First-principles data

PBEsol on HSE06 geometries predicts that the Cuᵢ-La(Al) associate in alpha-Al₂O₃ (charge +3, spin 1, about C1 symmetry, nucleus: La with 9 O at 2.12 to 2.89 Å, part of the defect, 4.09 Å from the atom with the most spin) has a Voronoi spin population of the atom of 0.006 electrons.
r2SCAN+rVV10 gives the reaction Si-CH3 + H2S → Si-SH + CH4 of one molecule with one Si-CH3 bond in organosilica glass (SiCOH) with Si:CH3 = 3:1 (model composition Si₃₀C₁₀O₅₅H₃₀) (a single 1.84 Å bond, picked for its low product energy, between the attacked Si (bound to 3 O, 1 C) and the leaving C (bound to 3 H, 1 Si, angles to the bond 110°, 111°, 112°)) (remark: the glass is a bond-switching model) a zero-point energy correction to the pre-reaction complex energy (relative to the free gas and the empty glass) of 0.04 eV, a zero-point energy correction to the transition-state energy relative to the free gas and the empty glass of 0.02 eV and a ZPE correction to the reaction energy (relative to the free gas and the empty glass, by-product removed to the gas phase) of 0.07 eV.
HSE06 ΔSCF on r2SCAN+rVV10 geometries predicts that an O atom (in C5H7O2; bonded to C, and to 2 La of the surface) of reacted acetylacetone (enol) (split into C5H7O2 (on La) and H (on O)) on hydroxyl-terminated hexagonal La₂O₃(0001) with a surface OH density of 10.0 nm⁻² (0.83 nm⁻² coverage) (remark: its lab check passed, but had no case like this; one of several forms of this termination; the surface is metastable, as it has a lower form; the substrate's O line converged slowly; other products may be lower; a little less sure, as it converged slowly) has an E_B(O 1s) − E_B(substrate O 1s) of 3.27 eV.
r2SCAN+rVV10 on r2SCAN geometries predicts that the recoil ejection of WH from the surface of surface obtained by adding 7.1 H atoms per nm² to bare W(110) (outward-normal kick to the whole WH group incl. shared ligands, 10 W-W, 2 W-H and 2 H-W bonds to the surface, W 1.07 Å below the highest atom, 0.85 nm² cell, 0 K) (remark: the same calculation in r2SCAN missed its lab check on differences between elements' cohesive energies) has a neutral WH removal energy at frozen geometry of 10.97 eV.
r²SCAN gives N trapped at a vacancy of Si in CoSi (space group P2₁3) (N coordination: 3 Co, incl. E_f(V_Si) vs. elemental Si, N source: NH₃, H₂ released) (remark: not checked against measurements) a heat of solution without zero-point correction of 4.94 eV and a solution energy E_sol including zero-point energy of 4.51 eV.
r2SCAN-D4/SMD//B3LYP-D4 predicts that the H₂O₂-induced oxidation in water of the Ge–Se linkage in a GeH₂(OH)–SeGeH₃ cluster representing GeSe (explicit solvation by 3 extra waters, 1 molar etchant, oxidation in more than one elementary step) (remark: this method missed its lab check; B3LYP-D4 and ωB97M-V disagree, so the saddle may be misplaced) has an overall free-energy barrier ΔG‡ (25 °C, largest climb from the reactants or any earlier minimum) of 71.6 kJ mol⁻¹ and a log10 of the Eyring rate constant per bond (s⁻¹) at 25 °C and 1 M etchant of 0.2.
optB88-vdW on rev-vdW-DF2 geometries predicts that an ordered monolayer of the carboxylic acid C13H23F3O2 (R-COOH → RCOO* + H*, R = 12,12,12-trifluorododecyl, H* on a surface anion) on clean rutile TiO₂(110) (remark: this kind of calculation missed its lab check; sensitive to the slab's thickness; at one density or more, not every molecule is bonded to the surface; at one density or more, protons moved, so the layer isn't quite the equation's product) has a grafting density σ with minimum energy per molecule (σ = 2.61, 3.49 or 3.92) of 2.61 molecules/nm².
r2SCAN+rVV10 predicts that a restructured amorphous SiO₂ surface bearing free OH groups following uptake of 5.5 HCl per nm² (periodic surface cell, 1.45 nm² in area) (remark: a rebuilt layer, which a real surface needn't reach; one patch of a glass that a learned potential made) has an E_vac(modified) − E_vac(unmodified), each relative to the potential deep in the slab of 0.77 eV.
transition-state theory on rev-vdW-DF2//r2SCAN+rVV10 predicts that the ligand transfer F* + HCl → Cl* + HF, which hands Cl to a top Ca atom (originally bonded to 7 F) on (111) CaF₂ (periodic surface cell, 1.52 nm² in area) (remark: r2SCAN+rVV10 missed its lab check on barriers; a higher saddle may lie on the way; the products lie above the transition state) has a log10(rate/s⁻¹) per free site, from the gas at 1 Torr and 150 °C of 4.1, a log10(rate/s⁻¹) per free site, from the gas at 1 Torr and 250 °C of 3.8, a log10(rate/s⁻¹) per free site, from the gas at 1 Torr and 350 °C of 3.6, a log10 of the surface reaction rate constant in s⁻¹ at 150 °C, from the adsorbed state of 10.4, a log10 of the surface reaction rate constant in s⁻¹ at 250 °C, from the adsorbed state of 10.8 and a log10 of the surface reaction rate constant in s⁻¹ at 350 °C, from the adsorbed state of 11.1.
RPBE//r2SCAN+rVV10 predicts that the removal of one surface atom as MgBr2(g) on MgO(100) from a bare start, with 5.7 O per nm² substituted, each by 2 Br (periodic surface cell, 1.41 nm² in area) (remark: not checked against measurements; a rebuilt layer, which a real surface needn't reach; an upper bound) has a minimum removal energy over the sites sampled, any ligands coming from the surface of 1.57 eV.
transition-state theory on r2SCAN+rVV10 gives the reaction CH3(g) + H* → CH4(g) (abstraction by a radical) at a surface N atom on GaN(000-1):H (θ_H = 0.75 ML, cell area 1.05 nm²) (remark: this method missed its lab check on barriers) a log10(rate/s⁻¹) per free site from the gas at 1 Torr, 700 °C of 2.5, a log10(rate/s⁻¹) per free site from the gas at 1 Torr, 900 °C of 2.8 and a log10(rate/s⁻¹) per free site from the gas at 1 Torr, 1100 °C of 3.1.
rev-vdW-DF2 predicts that SiH₃CH₃* → CH₃* + SiH₃* on Ni-precovered, Si-terminated NiSi₂(111) (15.6 Ni/nm²) (slab area 1.15 × 10⁻¹⁴ cm² per cell) (remark: this method missed its lab check on clean surfaces' barriers) has a transition-state energy relative to the adsorbed reactant of 0.78 eV, a reverse activation barrier from the separately adsorbed products of 0.53 eV and a transition-state energy referenced to the vapour-phase reactant of -0.83 eV.
r2SCAN with semicore states predicts that a Zn atom (bonded to 5 O at 1.94 to 2.35 Å) in non-crystalline In–Ga–Zn oxide with [In]:[Ga]:[Zn] = 1:3:2 (pristine structure from quench run 6) (remark: such values missed their lab check; a learned potential made the glass) has a ⁶⁷Zn quadrupole coupling constant (C_Q) of -8.6 MHz.
PBEsol on r2SCAN+rVV10 geometries predicts that the short-circuited Mo(110)/Pca2_1-HfO₂(001)/Mo(110) heterostructure (8 cation planes thick, bcc Mo strained to fit the film, abrupt single-domain model, polarization counted from cubic fluorite, with 1/2 N added for each outermost cation at its top interface, polarized away from the top interface) (remark: not checked against measurements) has an E_⊥ in the film (normal to the film plane, negative if opposing P) of 2.4 MV/cm.
PBE0-D3(BJ)//ωB97X-D3(BJ) gives the product complex of the gas-phase protolysis Zr(N(CH3)2)4 + HI → Zr(N(CH3)2)3I + HN(CH3)2 (singlet) (remark: not checked against measurements) an enthalpy at 298 K with respect to the infinitely separated reactants of -178.1 kJ mol⁻¹.
LC-ωPBE-D3(BJ)/SMD//B3LYP-D4 gives aqueous-phase Si–H bond breaking induced by F⁻ in the Si(SiH₃)₃–H cluster representing Si (1 explicit waters beyond the reactants, c(etchant) = 1 mol/L, associative) (remark: this method missed its lab check; the change with temperature is unreliable; with so few waters the barrier may be far off) a log10 of the Eyring rate constant per bond (s⁻¹) at 80 °C and 1 M etchant of -0.4.
G0W0@ωB97X-D3(BJ)//ωB97X-D3(BJ) predicts that gaseous P(NHMe)3 (name: tris(methylamino)phosphine) has an IE of occupied level 1, numbered from the top with degenerate levels merged of 8.1 eV, an IE of occupied level 2, numbered from the top with degenerate levels merged of 8.8 eV, an IE of occupied level 3, numbered from the top with degenerate levels merged of 9.8 eV, an IE of occupied level 4, numbered from the top with degenerate levels merged of 10.7 eV, an IE of occupied level 5, numbered from the top with degenerate levels merged of 12.5 eV and an IE of occupied level 6, numbered from the top with degenerate levels merged of 13.0 eV.
optB88-vdW//rev-vdW-DF2 predicts that the reaction cyclo[C(CH3)CH2CH2CH2CH2]* → cyclo[C(CH3)CH2CH2CH2CH]* + H* on Rh(100) (remark: not checked against measurements) has a reaction energy at infinite separation of the adsorbed species of -0.46 eV.
rev-vdW-DF2 gives the band of the Hf-Cl stretch of Cl bonded to Hf (the higher in wavenumber of 2 such; one mode per cell) at the reacting site after the step S-H* + HfCl4 → S-HfCl3* + HCl on fully passivated Ge(100)-2×1 with one SH on each dimer atom along one side of the row and one H on each along the other (computational cell 1.3 nm² in area) (remark: the product may have lower forms) an average length of the stretching bonds of 2.304 Å.
LAK on r2SCAN geometries predicts that an O atom (bonded to 4 Zn; 3.14 Å from the defect) at an O vacancy with one H 3.9 Å away (charge -1; as H on metal; the missing O was bonded to 1 In and 3 Zn; the metals nearest to the vacant site are In at 1.7 Å, Zn at 1.8 Å, In at 2.4 Å, In at 2.5 Å and Zn at 3.2 Å) in amorphous oxide of In and Zn in the atomic ratio 1:2 (remark: such values missed their lab check; a learned potential made the glass; it may ionize in a larger cell; metals trap two of the electrons, and in HSE06 such forms are almost never as stable as charge +1; includes a lasting rearrangement of the glass) has a C_Q(¹⁷O) of -1.43 MHz.
r²SCAN gives an O atom (bonded to 3 In; 3.09 Å from the defect) at interstitial H (charge -1; as H on metal; nearest metals In at 1.8 Å, In at 1.9 Å, Zn at 2.6 Å, In at 3.2 Å and Zn at 3.5 Å) in amorphous oxide of In and Zn in the atomic ratio 2:1 (remark: such values missed their lab check; a learned potential made the glass; usually not the lowest form at this charge) a C_Q(¹⁷O) of 5.22 MHz and an EFG tensor asymmetry of 0.60.
r2SCAN with half a core hole predicts that an O atom (neighbours Ga at 1.85 Å (which has 4 O), Zn at 1.91 Å (4 O), In at 2.11 Å (5 O)) in amorphous In-Ga-Zn oxide (In:Ga:Zn = 1:1:4) (defect-free, quenched sample 5, 1 eV broadening, energy scale calibrated to ZnO's measured peak) (remark: not checked against measurements; a learned potential made the glass) has an O K-edge XANES peak height (absolute cross section, peak 1 of 3) of 0.95 Mb, a cross section at the 2nd of 3 maxima in the O K-edge NEXAFS of 0.81 Mb and a maximum cross-section of the 3rd of 3 peaks in the O K-edge absorption spectrum of 0.49 Mb.
HSE06 ΔSCF on r2SCAN geometries gives an O atom (neighbours Ga at 1.85 Å (which has 3 O), Ga at 1.89 Å (4 O), Ga at 1.90 Å (5 O); 2.15 Å from the defect) at an O vacancy holding one H (charge +1; as H on metal; the missing O was bonded to 3 Ga; nearest metals Ga at 1.7 Å, Ga at 1.9 Å, Ga at 2.4 Å, Ga at 3.6 Å and Ga at 3.8 Å) in non-crystalline In–Ga–Zn oxide with [In]:[Ga]:[Zn] = 1:4:1 (remark: not checked against measurements; a learned potential made the glass; without the cell's charged background, about 0.2 eV higher per unit of positive charge) a ΔBE(O 1s) relative to the O mean in the defect-free film of 0.53 eV.
binary-encounter-Bethe (BEB) theory on G0W0 levels//ωB97X-D3(BJ) predicts that gaseous AsI2 (name: arsenic diiodide) (remark: not checked against measurements) has a Maxwellian electron-impact ionization rate coefficient at T_e = 2 eV of 1e-15 m³/s, a Maxwellian electron-impact ionization rate coefficient at T_e = 3 eV of 6.8e-15 m³/s, a Maxwellian electron-impact ionization rate coefficient at T_e = 5 eV of 3.6e-14 m³/s and a Maxwellian electron-impact ionization rate coefficient at T_e = 10 eV of 1.5e-13 m³/s.